First-principles data

According to DFT-r2SCAN, tetragonal BeMgS$_2$ [No. 122] (temperature: 300) has a r2SCAN-BTE phonon thermal conductivity at room temperature, maximised over all directions of 25.54 W m-1 K-1, an average LTC at room temperature excluding isotope scattering, from r2SCAN Boltzmann transport calculations of 25.05 W m-1 K-1, a relative weight of four-phonon processes in the scattering of heat-conducting phonons at room temperature (r2SCAN Boltzmann transport) of 5.5 %, a thermal-conductivity-weighted median phonon mean free path at room temperature from r2SCAN BTE calculations of 94.0 nm, a κ$_L$ along a at room temperature (BTE, r2SCAN) of 25.54 W m-1 K-1 and a r2SCAN lattice thermal conductivity κ$_L$ in the b direction at room temperature from the phonon Boltzmann equation of 25.54 W m-1 K-1.
At the DFT-r2SCAN level, corundum-type Lu$_2$S$_3$ (temperature: 300) shows a r2SCAN-BTE phonon thermal conductivity at room temperature, maximised over all directions of 7.72 W m-1 K-1, an average LTC at room temperature excluding isotope scattering, from r2SCAN Boltzmann transport calculations of 6.60 W m-1 K-1, a relative weight of four-phonon processes in the scattering of heat-conducting phonons at room temperature (r2SCAN Boltzmann transport) of 6.0 %, a thermal-conductivity-weighted median phonon mean free path at room temperature from r2SCAN BTE calculations of 117.5 nm, a κ$_L$ along a at room temperature (BTE, r2SCAN) of 6.02 W m-1 K-1 and a r2SCAN lattice thermal conductivity κ$_L$ in the b direction at room temperature from the phonon Boltzmann equation of 6.02 W m-1 K-1.
According to DFT-r2SCAN, orthorhombic Sn$_3$ZrO$_8$ [No. 71] (temperature: 300) has a r2SCAN-BTE phonon thermal conductivity at room temperature, maximised over all directions of 33.67 W m-1 K-1, an average LTC at room temperature excluding isotope scattering, from r2SCAN Boltzmann transport calculations of 29.24 W m-1 K-1, a relative weight of four-phonon processes in the scattering of heat-conducting phonons at room temperature (r2SCAN Boltzmann transport) of 4.0 %, a thermal-conductivity-weighted median phonon mean free path at room temperature from r2SCAN BTE calculations of 66.7 nm, a κ$_L$ along a at room temperature (BTE, r2SCAN) of 25.55 W m-1 K-1 and a r2SCAN lattice thermal conductivity κ$_L$ in the b direction at room temperature from the phonon Boltzmann equation of 25.43 W m-1 K-1.
At the r2SCAN+rVV10 level, orthorhombic Bi$_2$MgSr$_2$ [No. 36] (temperature: 300) shows a r2SCAN-BTE phonon thermal conductivity at room temperature, maximised over all directions of 2.01 W m-1 K-1, an average LTC at room temperature excluding isotope scattering, from r2SCAN Boltzmann transport calculations of 1.55 W m-1 K-1, a relative weight of four-phonon processes in the scattering of heat-conducting phonons at room temperature (r2SCAN Boltzmann transport) of 8.9 %, a thermal-conductivity-weighted median phonon mean free path at room temperature from r2SCAN BTE calculations of 27.7 nm, a κ$_L$ along a at room temperature (BTE, r2SCAN) of 2.01 W m-1 K-1 and a r2SCAN lattice thermal conductivity κ$_L$ in the b direction at room temperature from the phonon Boltzmann equation of 1.19 W m-1 K-1.
At the r2SCAN+rVV10 level, cubic InTaRu$_2$ [No. 225] (temperature: 300) (remark: without scattering by electrons) shows a r2SCAN-BTE phonon thermal conductivity at room temperature, maximised over all directions of 23.94 W m-1 K-1, an average LTC at room temperature excluding isotope scattering, from r2SCAN Boltzmann transport calculations of 25.84 W m-1 K-1, a κ$_L$ along a at room temperature (BTE, r2SCAN) of 23.94 W m-1 K-1, a r2SCAN lattice thermal conductivity κ$_L$ in the b direction at room temperature from the phonon Boltzmann equation of 23.94 W m-1 K-1 and a phonon thermal conductivity along the c axis at room temperature from r2SCAN Boltzmann transport calculations of 23.94 W m-1 K-1.
According to r2SCAN+rVV10, WMoTe4 [Pmma] (temperature: 300) has a r2SCAN-BTE phonon thermal conductivity at room temperature, maximised over all directions of 24.13 W m-1 K-1, an average LTC at room temperature excluding isotope scattering, from r2SCAN Boltzmann transport calculations of 16.82 W m-1 K-1, a relative weight of four-phonon processes in the scattering of heat-conducting phonons at room temperature (r2SCAN Boltzmann transport) of 2.8 %, a thermal-conductivity-weighted median phonon mean free path at room temperature from r2SCAN BTE calculations of 139.1 nm, a κ$_L$ along a at room temperature (BTE, r2SCAN) of 2.53 W m-1 K-1 and a r2SCAN lattice thermal conductivity κ$_L$ in the b direction at room temperature from the phonon Boltzmann equation of 24.13 W m-1 K-1.
According to DFT-r2SCAN, wurtzite BSb (temperature: 300) has a r2SCAN-BTE phonon thermal conductivity at room temperature, maximised over all directions of 331.00 W m-1 K-1, an average LTC at room temperature excluding isotope scattering, from r2SCAN Boltzmann transport calculations of 583.92 W m-1 K-1, a relative weight of four-phonon processes in the scattering of heat-conducting phonons at room temperature (r2SCAN Boltzmann transport) of 11.8 %, a thermal-conductivity-weighted median phonon mean free path at room temperature from r2SCAN BTE calculations of 484.2 nm, a κ$_L$ along a at room temperature (BTE, r2SCAN) of 331.00 W m-1 K-1 and a r2SCAN lattice thermal conductivity κ$_L$ in the b direction at room temperature from the phonon Boltzmann equation of 331.00 W m-1 K-1.
At the DFT-r2SCAN level, triclinic MoNaO$_2$ [No. 2] (temperature: 300) shows a r2SCAN-BTE phonon thermal conductivity at room temperature, maximised over all directions of 17.60 W m-1 K-1, an average LTC at room temperature excluding isotope scattering, from r2SCAN Boltzmann transport calculations of 13.38 W m-1 K-1, a relative weight of four-phonon processes in the scattering of heat-conducting phonons at room temperature (r2SCAN Boltzmann transport) of 7.9 %, a thermal-conductivity-weighted median phonon mean free path at room temperature from r2SCAN BTE calculations of 42.2 nm, a κ$_L$ along a at room temperature (BTE, r2SCAN) of 17.59 W m-1 K-1 and a r2SCAN lattice thermal conductivity κ$_L$ in the b direction at room temperature from the phonon Boltzmann equation of 15.24 W m-1 K-1.